crystal & symmetry & case & method & ionization potential [eV] \\
\hline
(1 0 0)-oriented orthorhombic Ga$_{3}$NAs$_{2}$ surface & #44 & film thickness 7.5 Å & PW91 & 5.18 \\
(0001)-oriented beta-silicon nitride surface & #176 & film thickness 7.3 Å & PBE & 5.79 \\